Formula, Symmetry, Theory, Result
RbKGa₃, #139, DFT-r2SCAN, smallest gallium–gallium separation d_min 2.53 Å; smallest potassium–potassium separation d_min 3.24 Å; shortest Rb–Ga bond length 3.53 Å
Ba₂HgAsP, #36, r2SCAN+rVV10, shortest Hg–P bond length 2.66 Å; shortest Hg–As bond length 2.89 Å; shortest Ba–P bond length 3.13 Å
KNa2PS4, I-42m, r2SCAN+rVV10, shortest P–S bond length 2.05 Å; shortest Na–S bond length 2.73 Å; shortest K–S bond length 3.31 Å
Rb₂CaCe₂Se₆, #12, r2SCAN+rVV10, shortest Ce–Se bond length 2.86 Å; shortest Ca–Se bond length 2.97 Å; shortest Rb–Se bond length 3.44 Å
HfZr₂Sn₄Sb₂, #5, DFT-r2SCAN, smallest tin–tin separation d_min 2.97 Å; shortest Hf–Sb bond length 2.98 Å; shortest Zr–Sb bond length 2.99 Å; shortest Zr–Sn bond length 3.00 Å
PbZnCoF₆, #163, r2SCAN+U, shortest Zn–F bond length 2.03 Å; shortest Co–F bond length 2.04 Å; shortest Pb–F bond length 2.47 Å
YIn2, I41/amd, DFT-r2SCAN, smallest indium–indium separation d_min 3.12 Å; shortest Y–In bond length 3.16 Å
RbKPb2Sb2, P3m1, r2SCAN+rVV10, shortest Pb–Sb bond length 3.00 Å; shortest K–Sb bond length 3.47 Å; shortest Rb–Sb bond length 3.59 Å